Calculated properties

the decomposition of adsorbed SiHN(C(CH3)(NCH3))(CH3) to adsorbed Me-amd and SiH on Ni-terminated δ-phase Ni2Si(100) (lattice parameters b < a < c) (Me-amd: N,N'-dimethylacetamidinate) was studied in rev-vdW-DF2 (remark: this method missed its lab check), where its activation barrier from the adsorbed reactant equals 0.72 eV. Within ωB97X-D3(BJ), gaseous Ru(allyl)Cl(CO) (name: (allyl)(carbonyl)chlororuthenium) is found to have a zero-point energy of 2.232 eV. Within CCSD(T)//ωB97X-D3(BJ), Cl atom loss from gaseous GaCl(OH2) to form Ga(OH2) (remark: not checked against measurements) is found to have a bond dissociation energy at 0 K of 4.82 eV. the gas-phase dissociative electron attachment e⁻ + SnMe3Ph → SnMe2Ph⁻ + CH3 was studied in B2GP-PLYP-D3(BJ)//ωB97X-D3(BJ) (remark: not checked against measurements), where its thermochemical threshold energy at 0 K equals 1.07 eV. A Ga atom (bonded to 5 O; to 4 O without the defect; 3.81 Å from the defect) at an O vacancy holding two H (charge +2; as one H on metal and a hydroxyl; the missing O was bonded to 1 In, 1 Ga and 2 Zn; nearest metals Ga at 1.8 Å, Zn at 2.1 Å, In at 2.3 Å, Zn at 2.5 Å and Zn at 3.3 Å) in a-InGaZnO4 obtained at a quenching rate of 270 K ps⁻¹ was studied in LAK on r²SCAN geometries (remark: such values missed their lab check; a learned potential made the glass), where its quadrupole coupling C_Q of ⁷¹Ga equals -11.6 MHz. Within r²SCAN+rVV10//rev-vdW-DF2, the reaction C2* → 2 C* on Si-terminated HfSi(210) (axes b < c < a) (remark: the same calculation in rev-vdW-DF2 missed its lab check; the saddle has no imaginary mode on a rigid slab; the surface itself rearranges) is found to have an activation barrier from the adsorbed reactant of 1.93 eV. 2H-MoSe2:V (P63/mmc, [V] = 5.0×10²⁰ cm⁻³, 3.12% of Mo sites) (bulk layered host at its undoped r2SCAN+rVV10 lattice constants, regularly spaced neutral dopants, without spin-orbit effects) was studied in LAK on r²SCAN+rVV10 geometries (remark: the same calculation in HSE06 missed its lab check; the sampled k-points may miss some valleys), where its optical effective mass (undoped host with as many holes in jellium) equals 0.988 m_e and its unscreened plasma energy (undoped host with as many holes in jellium) equals 0.839 eV. Within hybrid DFT (HSE06), interstitial H near the interface of SiO2 on Si(001) (model 2) (5.3 Å into the amorphous SiO2 from interface 1, bonded to 1 O at charge +1, bonded to 1 Si at charge -1) (remark: one site in one model; a metastable level; its depth differs with its charge; this method missed its lab check) is found to have a transition level above valence band of Si (0/-1) of 0.39 eV, a transition level below conduction band of Si (0/-1) of 0.74 eV, a transition level above valence band of amorphous SiO2 (0/-1) of 4.16 eV and a transition level below conduction band of amorphous SiO2 (0/-1) of 3.32 eV. A gain peak (mostly the Si-H stretch of SiH2 bonded to Ge and Si) in the infrared difference spectrum (after less before, reacting groups only, field normal to the surface, 20 cm-1 line width) of the step Si2H6(g) → Si2H5* + H* (at two bonded surface atoms (bare Ge and bare Ge)) on otherwise H-covered Si(110) (1.3 nm² cell) was studied in r²SCAN+rVV10 (remark: the product may have lower forms), where its harmonic wavenumber equals 2161 cm-1. m-phase ZrO2 (P21/c) with a cerium content of 3.12% of all cations (0 GPa, Zr31CeO64 quasirandom supercell, single configuration) was studied in DFT (PBEsol) (remark: not checked against measurements), where its mean optical permittivity equals 5.37. Within B2GP-PLYP-D3(BJ)//ωB97X-D3(BJ), the gas-phase dissociation W(CO)5(NCMe) → W(CO)4(NCMe) + CO (NCMe: acetonitrile) (remark: not checked against measurements) is found to have a bond dissociation energy at 0 K of 1.91 eV. The iron interstitial in gallium arsenide GaAs (neutral defect with 2 unpaired electrons) was studied in HSE06 (partly with r²SCAN force constants) + T-matrix and Boltzmann transport (remark: the same calculation in r2SCAN missed its lab check; leaves out scattering by the defect's spin or reorientation), where its lattice thermal conductivity at 300 K (1e17 defects/cm³) equals 46.2 W/(m K), its lattice thermal conductivity at 300 K (1e18 defects/cm³) equals 45.9 W/(m K), its lattice thermal conductivity at 300 K (1e19 defects/cm³) equals 43.5 W/(m K), its lattice thermal conductivity at 300 K (1e20 defects/cm³) equals 31.4 W/(m K) and its lattice thermal conductivity at 300 K (1e21 defects/cm³) equals 14.1 W/(m K).